Relaxed structures from a DFT study of these cases:
- Ti on Ga's site with added H near the interface of amorphous Al2O3 on β-Ga2O3(-201)
- Ti on Ga's site near the interface of amorphous Al2O3 on β-Ga2O3(-201)

They can include metastable forms and reference structures, such as a clean host or a free molecule. Learned potentials proposed many of the starting structures, and made any amorphous part.

A periodic cell (Al48Ga59O162Ti, charge +1), relaxed in HSE06:
270
Lattice="10.5862 0 0 0.3246 10.5813 0 0 0 25.3893" pbc="T T T"
Al 0.46 9.94 0.021
Ga 5.969 8.687 0.113
Ga 3.672 6.662 0.209
Ga 9.874 2.259 0.346
Ga 7.833 0.148 0.419
Ga 1.684 4.239 0.432
O 3.369 4.86 0.819
O 5.442 6.948 0.774
O 7.602 9.083 1.03
O 0.983 2.676 1.08
O 0.394 5.519 1.07
O 4.762 9.954 1.105
O 9.592 0.47 1.174
O 3.881 1.911 1.238
O 6.206 4.017 1.159
O 8.389 6.135 1.167
O 6.65 1.433 1.264
O 2.612 7.69 1.293
O 10.485 8.495 1.316
O 1.845 10.429 1.318
O 8.819 3.384 1.422
Ga 6.45 5.891 2.006
Ga 4.336 3.764 2.075
Ga 2.073 1.605 2.225
Ga 1.035 7.189 2.238
Ga 8.687 8.03 2.179
Ga 3.214 9.28 2.153
Ga 5.068 0.794 2.406
Ga 7.268 2.901 2.473
Ga 9.378 4.948 2.472
Ga 10.841 10.112 2.62
O 4.934 5.315 3.116
O 7.114 7.366 3.146
O 2.76 3.214 3.158
O 3.314 0.389 3.296
O 5.504 2.525 3.334
O 9.892 6.717 3.261
O 7.667 4.637 3.362
O 2.066 6.037 3.438
O 4.281 8.194 3.426
O 1.481 8.835 3.407
O 0.62 1.08 3.483
O 9.254 9.454 3.451
O 6.447 10.262 3.518
O 8.317 1.773 3.61
O 10.516 3.937 3.58
Ga 3.781 6.499 3.941
Ga 5.984 8.539 4.003
Ga 7.79 0.106 4.148
Ga 10.004 2.268 4.139
Ga 1.656 4.36 4.06
Ga 3.198 0.515 5.146
Ga 9.763 6.88 5.125
Ga 5.388 2.637 5.185
Ga 7.572 4.761 5.203
Ga 1.385 8.954 5.238
O 4.891 0.958 5.73
O 9.268 5.213 5.741
O 7.074 3.085 5.764
O 0.85 7.285 5.752
O 3.064 9.435 5.761
O 1.506 4.486 5.935
O 3.676 6.599 5.864
O 5.866 8.701 5.899
O 7.689 0.254 5.996
O 2.074 1.704 5.977
O 9.878 2.389 5.996
O 4.24 3.825 5.957
O 6.428 5.95 5.965
O 8.621 8.047 5.961
O 10.806 10.156 6.003
Ga 4.865 5.372 6.926
Ga 1.908 6.231 6.941
Ga 7.064 7.487 6.949
Ga 4.105 8.347 6.926
Ga 0.505 1.139 6.974
Ga 8.111 2.026 7.008
Ga 2.687 3.243 6.961
Ga 10.298 4.144 6.981
Ga 9.232 9.591 6.976
Ga 6.256 10.478 6.969
O 9.317 0.78 8.003
O 6.55 1.44 8.007
O 0.923 2.908 7.994
O 8.739 3.572 8.015
O 3.115 5.024 7.98
O 0.363 5.662 8.014
O 5.279 7.122 7.975
O 2.533 7.777 7.963
O 7.455 9.229 7.991
O 4.716 9.881 7.991
O 1.542 0.08 8.229
O 3.722 2.197 8.232
O 5.891 4.325 8.234
O 8.083 6.43 8.24
O 10.26 8.529 8.231
Ga 1.375 8.974 8.725
Ga 3.246 0.507 8.756
Ga 5.413 2.641 8.786
Ga 7.585 4.757 8.799
Ga 9.783 6.847 8.784
Ga 0.787 3.045 9.843
Ga 3.023 5.107 9.826
Ga 5.213 7.218 9.82
Ga 7.348 9.37 9.845
Ga 9.199 0.91 9.851
O 0.308 1.36 10.401
O 2.486 3.469 10.413
O 4.679 5.583 10.445
O 6.863 7.695 10.433
O 9.039 9.809 10.409
O 3.125 0.601 10.632
O 8.043 2.107 10.633
O 10.224 4.237 10.643
O 1.288 9.064 10.614
O 6.187 10.565 10.626
O 5.297 2.764 10.661
O 7.484 4.895 10.677
O 1.897 6.341 10.694
O 9.711 6.991 10.666
O 3.998 8.369 10.669
Ga 1.353 0.305 11.625
Ga 6.495 1.528 11.648
Ti 2.482 7.839 11.63
Ga 3.54 2.418 11.667
Ga 8.664 3.643 11.655
Ga 5.714 4.519 11.716
Ga 0.216 5.744 11.717
Ga 7.885 6.63 11.717
Ga 10.066 8.744 11.66
Ga 4.662 10.03 11.674
O 1.987 1.822 12.625
O 10.707 10.291 12.597
O 4.727 1.172 12.723
O 6.934 3.3 12.74
O 4.128 3.969 12.657
O 6.314 6.073 12.696
O 8.524 8.178 12.657
O 2.867 9.594 12.673
O 7.527 0.442 12.832
O 9.719 2.577 12.827
O 1.308 4.687 12.844
O 9.122 5.431 12.78
O 0.724 7.558 12.786
O 5.682 8.906 12.83
O 3.465 6.849 12.954
Ga 9.223 0.9 13.354
Ga 0.82 3.006 13.395
Ga 7.368 9.357 13.426
Ga 2.971 5.13 13.481
Ga 5.182 7.272 13.493
Al 4.668 1.215 14.54
Al 6.893 3.387 14.549
Al 2.789 9.742 14.455
Al 9.141 5.507 14.613
Al 0.566 7.656 14.623
O 4.449 10.153 14.927
O 6.299 1.764 14.989
O 1.292 0.263 15.13
O 8.554 3.884 15.064
O 0.195 5.984 15.105
O 9.086 0.982 15.182
O 0.741 2.924 15.215
O 5.672 4.539 15.214
O 2.167 8.246 15.17
O 2.886 5.055 15.275
O 8.011 6.686 15.316
O 5.337 7.376 15.322
O 7.261 9.495 15.258
O 3.526 2.318 15.361
O 9.982 8.766 15.4
Al 6.441 6.077 15.94
Al 1.849 1.72 16.015
Al 7.303 0.689 16.124
Al 4.067 3.9 16.122
Al 9.643 2.746 16.215
Al 5.563 9.063 16.179
Al 10.492 10.367 16.183
Al 8.456 8.305 16.442
Al 1.366 5.167 16.463
O 5.63 0.141 17.044
O 7.967 2.28 17.039
Al 2.334 8.326 16.988
O 0.108 1.388 17.116
O 10.489 4.182 17.184
O 8.713 10.217 17.238
O 1.491 6.797 17.34
O 6.746 8.087 17.342
O 3.948 9.06 17.253
O 2.664 4.193 17.436
O 6.935 5.253 17.401
O 1.036 9.482 17.444
O 2.599 1.04 17.544
O 5.097 3.526 17.672
O 9.305 7.196 17.707
Al 4.088 0.148 17.919
Al 6.978 3.405 18.09
Al 1.071 0.444 18.291
Al 8.213 5.943 18.373
Al 3.817 4.121 18.739
Al 0.322 7.413 18.701
Al 7.788 0.526 18.838
Al 10.218 4.101 18.919
O 8.467 4.25 18.974
Al 6.624 8.263 19.122
O 6.626 1.91 19.157
O 10.693 5.743 19.558
O 2.105 7.909 19.608
O 4.368 0.443 19.663
O 4.17 5.567 19.67
O 7.479 6.8 19.726
O 4.919 8.342 19.71
O 7.545 9.623 19.71
O 9.14 0.681 19.896
O 0.462 2.868 19.853
O 10.303 8.584 19.921
O 1.161 0.175 19.955
O 3.481 2.936 20
Al 3.605 7.18 20.124
Al 5.216 2.065 20.279
Al 1.933 3.062 20.821
Al 1.231 9.106 20.842
Al 4.412 9.713 20.794
Al 10.522 1.271 20.911
Al 9.06 9.597 20.874
O 5.804 3.716 20.966
Al 5.024 5.297 21.345
Al 0.317 5.812 21.309
Al 7.982 6.489 21.402
O 1.658 4.653 21.666
O 9.234 5.229 21.839
O 4.088 6.862 21.803
O 2.912 9.421 21.76
O 8.648 8.024 21.922
O 10.598 10.234 21.92
O 5.407 1.47 21.971
O 1.56 1.821 21.955
O 0.905 7.313 21.997
O 6.403 6.238 22.078
O 5.536 9.319 22.084
O 9.488 2.203 22.242
O 8.143 10.531 22.329
Al 6.157 0.064 22.75
Al 5.601 3.13 22.76
O 4.282 4.403 22.763
Al 5.48 7.645 22.823
Al 8.883 3.728 22.905
Al 9.259 0.641 23.217
Al 2.642 4.756 23.165
O 7.185 3.691 23.491
Al 3.101 9.407 23.551
Al 1.729 1.718 23.677
Al 0.975 7.368 23.729
Al 8.623 8.299 23.667
O 6.915 7.971 23.984
O 3.046 0.529 24.098
O 2.049 3.407 24.146
O 2.19 6.129 24.212
O 9.861 7.043 24.238
O 4.263 8.156 24.185
O 1.525 8.947 24.261
O 0.233 1.026 24.361
O 5.264 2.414 24.405
O 9.738 4.146 24.416
O 9.413 9.727 24.406
O 6.187 10.496 24.502
O 8.256 1.671 24.684
Al 4.481 0.97 25.14
Al 6.811 2.872 25.142
Al 9.579 5.662 25.296

A periodic cell (Al48Ga59O162Ti, net moment 1 μB), relaxed in HSE06:
270
Lattice="10.5862 0 0 0.3246 10.5813 0 0 0 25.3893" pbc="T T T"
Al 0.46 9.939 0.026
Ga 5.967 8.688 0.114
Ga 3.67 6.662 0.216
Ga 9.872 2.257 0.35
Ga 7.832 0.149 0.42
Ga 1.682 4.239 0.438
O 3.37 4.859 0.815
O 5.443 6.947 0.77
O 7.604 9.081 1.023
O 0.983 2.672 1.075
O 0.395 5.519 1.067
O 4.761 9.957 1.103
O 9.591 0.47 1.173
O 3.881 1.911 1.238
O 6.203 4.019 1.157
O 8.389 6.136 1.165
O 6.649 1.436 1.26
O 2.609 7.694 1.29
O 10.486 8.496 1.314
O 1.844 10.43 1.317
O 8.812 3.388 1.413
Ga 6.448 5.892 2.01
Ga 4.335 3.766 2.079
Ga 2.071 1.605 2.229
Ga 1.035 7.194 2.248
Ga 8.686 8.031 2.182
Ga 3.212 9.281 2.161
Ga 5.064 0.797 2.414
Ga 7.266 2.903 2.477
Ga 9.374 4.951 2.477
Ga 10.84 10.113 2.625
O 2.755 3.219 3.15
O 4.931 5.319 3.111
O 7.111 7.369 3.139
O 3.312 0.391 3.297
O 5.502 2.528 3.331
O 9.89 6.719 3.26
O 7.663 4.639 3.358
O 2.071 6.033 3.427
O 4.285 8.19 3.415
O 1.48 8.837 3.41
O 9.25 9.458 3.444
O 0.617 1.084 3.477
O 6.453 10.259 3.506
O 8.321 1.769 3.599
O 10.518 3.931 3.566
Ga 3.78 6.5 3.952
Ga 5.984 8.54 4.01
Ga 10.003 2.269 4.147
Ga 1.655 4.361 4.065
Ga 7.789 0.107 4.154
Ga 9.758 6.88 5.134
Ga 3.198 0.52 5.156
Ga 5.383 2.645 5.191
Ga 7.564 4.765 5.207
Ga 1.383 8.955 5.25
O 4.899 0.957 5.709
O 7.078 3.08 5.747
O 9.268 5.204 5.72
O 0.854 7.278 5.735
O 3.07 9.431 5.743
O 4.233 3.837 5.942
O 1.499 4.484 5.929
O 3.672 6.604 5.859
O 5.869 8.706 5.893
O 7.69 0.256 5.995
O 2.068 1.711 5.969
O 9.875 2.388 5.996
O 6.418 5.956 5.95
O 8.615 8.052 5.954
O 10.8 10.162 5.994
Ga 4.856 5.381 6.937
Ga 4.102 8.352 6.937
Ga 0.506 1.139 6.986
Ga 8.108 2.028 7.015
Ga 2.684 3.252 6.969
Ga 10.291 4.143 6.985
Ga 1.902 6.233 6.953
Ga 7.056 7.489 6.956
Ga 9.232 9.589 6.987
Ga 6.257 10.484 6.972
O 2.523 7.787 7.946
O 9.316 0.781 8.007
O 6.544 1.45 7.996
O 0.918 2.906 7.994
O 8.728 3.578 8.003
O 3.109 5.024 7.975
O 0.344 5.666 7.988
O 5.279 7.126 7.967
O 7.457 9.232 7.991
O 4.712 9.899 7.964
O 1.548 0.071 8.215
O 3.73 2.192 8.203
O 5.894 4.323 8.213
O 8.088 6.422 8.213
O 10.268 8.522 8.219
Ga 3.245 0.51 8.761
Ga 5.407 2.648 8.789
Ga 7.577 4.763 8.802
Ga 9.779 6.848 8.793
Ga 1.377 8.971 8.757
Ga 2.984 5.134 9.843
Ga 5.188 7.252 9.832
Ga 9.204 0.905 9.865
Ga 0.795 3.039 9.856
Ga 7.353 9.36 9.857
O 0.313 1.354 10.406
O 2.501 3.454 10.393
O 4.667 5.593 10.43
O 6.876 7.677 10.414
O 9.043 9.804 10.415
O 3.133 0.644 10.62
O 8.048 2.103 10.641
O 10.214 4.219 10.639
O 1.801 6.281 10.64
O 4.058 8.459 10.607
O 1.251 9.103 10.617
O 6.206 10.573 10.623
O 5.306 2.772 10.652
O 7.475 4.885 10.669
O 9.667 6.983 10.658
Ga 1.363 0.293 11.632
Ga 4.66 9.994 11.631
Ga 6.492 1.529 11.653
Ga 3.539 2.408 11.658
Ga 8.666 3.647 11.663
Ga 5.703 4.528 11.699
Ga 0.25 5.745 11.685
Ga 7.895 6.627 11.707
Ti 2.46 7.861 11.678
Ga 10.075 8.731 11.671
O 1.986 1.825 12.631
O 10.713 10.282 12.624
O 4.745 1.182 12.718
O 6.933 3.297 12.739
O 4.132 3.957 12.654
O 6.327 6.065 12.694
O 8.515 8.177 12.659
O 2.915 9.67 12.677
O 7.528 0.447 12.848
O 9.716 2.574 12.842
O 9.115 5.406 12.774
O 0.639 7.508 12.797
O 5.687 8.909 12.848
O 1.304 4.678 12.865
O 3.486 6.826 12.988
Ga 9.227 0.895 13.357
Ga 0.82 3.002 13.398
Ga 7.368 9.357 13.423
Ga 2.975 5.124 13.475
Ga 5.189 7.265 13.484
Al 2.8 9.75 14.441
Al 4.674 1.214 14.523
Al 6.892 3.38 14.538
Al 9.145 5.492 14.598
Al 0.551 7.643 14.605
O 6.301 1.761 15.005
O 4.457 10.159 14.951
O 8.549 3.874 15.078
O 0.191 5.974 15.125
O 2.158 8.249 15.149
O 1.298 0.252 15.152
O 9.091 0.98 15.193
O 0.74 2.911 15.225
O 5.674 4.529 15.218
O 2.884 5.037 15.278
O 8.021 6.674 15.32
O 5.353 7.372 15.324
O 7.27 9.492 15.264
O 3.532 2.309 15.367
O 9.985 8.759 15.409
Al 6.447 6.067 15.929
Al 1.858 1.715 16.016
Al 7.312 0.677 16.12
Al 4.067 3.895 16.118
Al 9.647 2.733 16.216
Al 5.572 9.057 16.172
Al 10.501 10.36 16.181
Al 8.462 8.298 16.436
Al 1.366 5.16 16.456
Al 2.338 8.32 16.956
O 5.647 0.126 17.068
O 0.112 1.376 17.129
O 7.976 2.261 17.066
O 10.491 4.173 17.19
O 8.722 10.21 17.244
O 1.508 6.793 17.345
O 6.757 8.082 17.346
O 3.949 9.048 17.255
O 2.661 4.185 17.444
O 6.933 5.25 17.402
O 1.041 9.462 17.454
O 2.606 1.033 17.55
O 5.098 3.523 17.678
O 9.312 7.195 17.712
Al 4.093 0.136 17.915
Al 6.979 3.405 18.09
Al 1.079 0.428 18.288
Al 8.21 5.948 18.367
Al 3.817 4.12 18.739
Al 0.332 7.421 18.694
Al 7.79 0.536 18.824
Al 10.218 4.106 18.919
O 8.467 4.258 18.98
Al 6.629 8.271 19.117
O 6.625 1.916 19.169
O 10.701 5.747 19.559
O 2.104 7.905 19.631
O 4.365 0.443 19.665
O 4.172 5.565 19.675
O 7.48 6.805 19.726
O 4.923 8.342 19.712
O 7.546 9.631 19.711
O 9.135 0.685 19.899
O 0.457 2.875 19.865
O 10.304 8.586 19.924
O 1.159 0.176 19.957
O 3.482 2.94 20.008
Al 3.609 7.18 20.123
Al 5.214 2.066 20.28
Al 1.932 3.067 20.824
Al 1.23 9.106 20.846
Al 4.411 9.713 20.795
Al 10.52 1.274 20.907
Al 9.058 9.604 20.868
O 5.804 3.718 20.976
Al 5.026 5.299 21.348
Al 0.32 5.818 21.308
Al 7.984 6.494 21.399
O 1.659 4.657 21.671
O 9.234 5.234 21.839
O 4.091 6.865 21.805
O 2.913 9.427 21.765
O 8.646 8.028 21.922
O 10.597 10.239 21.921
O 5.403 1.472 21.975
O 1.562 1.825 21.959
O 0.9 7.316 22.005
O 6.405 6.24 22.079
O 5.538 9.321 22.084
O 9.488 2.207 22.244
O 8.142 10.535 22.332
Al 6.157 0.066 22.75
Al 5.602 3.132 22.764
O 4.284 4.408 22.77
Al 5.481 7.648 22.824
Al 8.883 3.732 22.904
Al 9.26 0.643 23.217
Al 2.642 4.76 23.17
O 7.186 3.693 23.494
Al 3.101 9.41 23.555
Al 1.729 1.72 23.68
Al 0.973 7.37 23.735
Al 8.623 8.301 23.667
O 6.915 7.973 23.984
O 3.047 0.532 24.102
O 2.049 3.41 24.149
O 2.192 6.134 24.214
O 9.86 7.045 24.241
O 4.264 8.161 24.185
O 1.525 8.95 24.263
O 0.233 1.026 24.361
O 5.266 2.414 24.408
O 9.739 4.152 24.412
O 9.415 9.727 24.405
O 6.187 10.497 24.501
O 8.257 1.67 24.683
Al 4.484 0.969 25.145
Al 6.814 2.872 25.148
Al 9.579 5.662 25.298

A periodic cell (Al48Ga59O162Ti, charge -1, net moment 2 μB), relaxed in HSE06:
270
Lattice="10.5862 0 0 0.3246 10.5813 0 0 0 25.3893" pbc="T T T"
Al 0.461 9.934 0.025
Ga 5.967 8.687 0.111
Ga 3.673 6.656 0.218
Ga 9.872 2.249 0.349
Ga 7.831 0.149 0.416
Ga 1.685 4.232 0.443
O 3.376 4.852 0.796
O 5.447 6.944 0.753
O 7.609 9.077 1.005
O 0.985 2.66 1.06
O 6.205 4.017 1.145
O 0.402 5.515 1.05
O 8.393 6.133 1.149
O 4.763 9.957 1.086
O 9.59 0.469 1.162
O 6.652 1.439 1.241
O 3.883 1.908 1.228
O 2.607 7.697 1.272
O 10.489 8.499 1.299
O 1.843 10.428 1.306
O 8.806 3.388 1.39
Ga 6.45 5.89 2.004
Ga 4.338 3.764 2.074
Ga 2.072 1.602 2.227
Ga 1.038 7.194 2.244
Ga 8.688 8.03 2.177
Ga 3.212 9.278 2.158
Ga 5.062 0.796 2.413
Ga 7.267 2.903 2.472
Ga 9.372 4.951 2.472
Ga 10.841 10.113 2.623
O 2.752 3.22 3.131
O 4.931 5.318 3.096
O 7.111 7.369 3.124
O 9.892 6.72 3.247
O 3.312 0.387 3.287
O 5.503 2.526 3.321
O 7.663 4.638 3.347
O 2.074 6.032 3.414
O 4.287 8.187 3.402
O 1.484 8.835 3.4
O 9.249 9.459 3.431
O 0.617 1.084 3.467
O 6.455 10.255 3.491
O 8.324 1.766 3.585
O 10.521 3.928 3.551
Ga 3.784 6.497 3.956
Ga 5.984 8.536 4.011
Ga 10.004 2.269 4.149
Ga 1.656 4.362 4.064
Ga 7.788 0.106 4.155
Ga 9.756 6.881 5.128
Ga 3.197 0.52 5.153
Ga 5.382 2.646 5.187
Ga 7.563 4.766 5.203
Ga 1.382 8.954 5.245
O 4.9 0.956 5.705
O 7.079 3.079 5.743
O 9.269 5.203 5.715
O 0.854 7.277 5.732
O 3.07 9.43 5.741
O 4.23 3.838 5.938
O 1.496 4.485 5.929
O 6.415 5.958 5.946
O 3.67 6.605 5.862
O 5.866 8.709 5.894
O 7.689 0.258 5.995
O 2.066 1.712 5.966
O 9.873 2.388 5.996
O 8.613 8.054 5.951
O 10.799 10.163 5.99
Ga 4.855 5.381 6.935
Ga 4.1 8.353 6.94
Ga 0.505 1.138 6.984
Ga 8.106 2.029 7.016
Ga 2.683 3.252 6.966
Ga 10.29 4.145 6.987
Ga 1.9 6.234 6.955
Ga 7.055 7.489 6.953
Ga 9.232 9.589 6.985
Ga 6.255 10.484 6.974
O 9.316 0.78 8.01
O 6.544 1.449 8.003
O 0.917 2.905 7.997
O 8.729 3.576 8.011
O 3.108 5.022 7.979
O 0.345 5.666 7.996
O 5.28 7.125 7.971
O 2.524 7.786 7.955
O 7.457 9.233 7.995
O 4.711 9.898 7.972
O 1.542 0.074 8.225
O 3.724 2.195 8.211
O 5.889 4.326 8.221
O 8.083 6.427 8.222
O 10.264 8.527 8.229
Ga 3.242 0.511 8.765
Ga 5.405 2.649 8.791
Ga 7.576 4.763 8.805
Ga 9.777 6.849 8.796
Ga 1.376 8.971 8.76
Ga 2.982 5.134 9.842
Ga 5.187 7.251 9.832
Ga 9.201 0.905 9.863
Ga 0.793 3.039 9.854
Ga 7.352 9.361 9.855
O 0.307 1.359 10.424
O 2.495 3.457 10.411
O 4.662 5.596 10.447
O 6.871 7.682 10.432
O 9.038 9.809 10.433
O 3.13 0.645 10.631
O 4.058 8.455 10.622
O 1.248 9.104 10.629
O 6.207 10.571 10.638
O 8.048 2.1 10.656
O 5.303 2.773 10.662
O 10.214 4.217 10.654
O 7.472 4.887 10.681
O 1.802 6.278 10.656
O 9.665 6.985 10.67
Ga 1.361 0.293 11.636
Ga 4.658 9.993 11.633
Ga 6.489 1.528 11.655
Ga 3.538 2.408 11.662
Ga 8.665 3.646 11.665
Ga 5.701 4.528 11.703
Ga 0.249 5.744 11.689
Ga 7.894 6.627 11.711
Ti 2.458 7.862 11.681
Ga 10.073 8.731 11.675
O 1.988 1.82 12.649
O 10.715 10.279 12.642
O 4.743 1.182 12.729
O 4.134 3.954 12.672
O 6.329 6.061 12.713
O 8.518 8.174 12.676
O 2.914 9.669 12.687
O 6.931 3.298 12.75
O 9.114 5.407 12.787
O 0.639 7.508 12.807
O 7.521 0.452 12.866
O 9.709 2.58 12.861
O 1.298 4.681 12.882
O 5.68 8.913 12.865
O 3.479 6.83 13.004
Ga 9.225 0.896 13.356
Ga 0.819 3.001 13.399
Ga 7.366 9.356 13.423
Ga 2.974 5.125 13.476
Ga 5.186 7.264 13.486
Al 2.798 9.75 14.445
Al 4.672 1.216 14.526
Al 6.889 3.382 14.541
Al 9.143 5.492 14.603
Al 0.55 7.643 14.607
O 6.297 1.764 15.02
O 4.453 10.163 14.966
O 8.544 3.876 15.094
O 0.187 5.976 15.137
O 1.296 0.249 15.163
O 9.089 0.982 15.198
O 0.739 2.91 15.232
O 5.671 4.529 15.229
O 2.156 8.25 15.157
O 2.882 5.038 15.284
O 8.021 6.673 15.333
O 5.35 7.372 15.332
O 7.269 9.492 15.269
O 3.531 2.309 15.376
O 9.986 8.758 15.416
Al 6.444 6.067 15.933
Al 1.857 1.716 16.019
Al 7.314 0.673 16.119
Al 4.065 3.896 16.12
Al 9.647 2.73 16.218
Al 5.572 9.057 16.173
Al 10.502 10.359 16.181
Al 8.461 8.298 16.437
Al 1.365 5.159 16.456
Al 2.337 8.319 16.96
O 5.648 0.122 17.076
O 0.11 1.375 17.135
O 7.979 2.255 17.08
O 10.491 4.172 17.194
O 8.724 10.207 17.244
O 1.509 6.792 17.349
O 6.758 8.082 17.349
O 3.947 9.046 17.26
O 2.658 4.185 17.449
O 6.929 5.25 17.409
O 1.039 9.46 17.46
O 2.604 1.032 17.554
O 5.096 3.52 17.683
O 9.312 7.195 17.715
Al 4.092 0.135 17.915
Al 6.979 3.406 18.094
Al 1.077 0.427 18.291
Al 8.209 5.95 18.369
Al 3.816 4.12 18.741
Al 0.332 7.423 18.695
Al 7.794 0.542 18.818
Al 10.218 4.109 18.922
O 8.467 4.261 18.983
Al 6.632 8.277 19.118
O 6.626 1.918 19.172
O 10.704 5.749 19.56
O 2.105 7.907 19.629
O 4.363 0.445 19.663
O 4.173 5.568 19.67
O 7.48 6.81 19.727
O 4.924 8.346 19.707
O 7.549 9.637 19.707
O 9.142 0.689 19.89
O 0.459 2.878 19.864
O 10.305 8.588 19.922
O 1.164 0.176 19.958
O 3.48 2.941 20.009
Al 3.611 7.183 20.119
Al 5.212 2.068 20.278
Al 1.931 3.069 20.827
Al 1.23 9.106 20.849
Al 4.413 9.716 20.793
Al 10.522 1.275 20.907
Al 9.06 9.61 20.867
O 5.804 3.721 20.968
Al 5.027 5.301 21.346
Al 0.32 5.821 21.309
Al 7.985 6.498 21.4
O 1.66 4.66 21.67
O 9.234 5.236 21.83
O 4.096 6.867 21.797
O 2.917 9.428 21.762
O 8.648 8.033 21.921
O 10.598 10.24 21.915
O 5.402 1.473 21.968
O 1.563 1.825 21.957
O 0.901 7.322 21.999
O 6.406 6.241 22.075
O 5.55 9.321 22.069
O 9.489 2.208 22.233
O 8.146 10.547 22.315
Al 6.162 0.069 22.743
Al 5.603 3.132 22.762
O 4.283 4.407 22.762
Al 5.483 7.652 22.821
Al 8.883 3.731 22.898
Al 9.26 0.646 23.217
Al 2.644 4.759 23.172
O 7.187 3.692 23.484
Al 3.103 9.413 23.554
Al 1.731 1.72 23.681
Al 0.977 7.372 23.732
Al 8.626 8.295 23.671
O 6.917 7.972 23.975
O 3.051 0.535 24.093
O 2.051 3.408 24.143
O 2.198 6.141 24.197
O 9.863 7.04 24.23
O 4.27 8.17 24.17
O 0.234 1.023 24.35
O 1.525 8.953 24.251
O 5.27 2.411 24.399
O 9.744 4.154 24.393
O 9.418 9.725 24.392
O 6.191 10.497 24.488
O 8.261 1.665 24.664
Al 4.49 0.965 25.144
Al 6.817 2.869 25.148
Al 9.585 5.655 25.291
